Computed values

HSE06 ΔSCF on r2SCAN+rVV10 geometries run on clean α-Al₂O₃(0001), surface Al atom (bonded to 3 O, and to N of the adsorbate; 0.4 Å above the adsorbate-free surface's top heavy atom) beside intact adsorbed benzotriazole, at a coverage of 0.73/nm² (remark: its lab check passed, but had no case like this) finished: Al 2p3/2 binding energy shift relative to the substrate peak = -0.33 eV
r2SCAN ΔSCF on r2SCAN+rVV10 geometries run on Si(100)-(2×1) with every dimer capped by one NH₂ and one H, the NH₂ groups aligned on one side of the row, Al atom (bonded to 3 Cl, and to N of the surface) of intact adsorbed AlCl3, at a coverage of 0.85/nm² (remark: not checked against measurements) finished: Al 2p3/2 binding energy shift relative to Al bonded to 3 Cl in gas-phase AlCl₃ = -3.47 eV, Al 2p3/2 BE shift, initial-state part (reference: Al bonded to 3 Cl in gas-phase AlCl₃) = -1.96 eV, screening term in ΔEB(Al 2p3/2) relative to Al bound to 3 Cl in AlCl₃(g) = -1.51 eV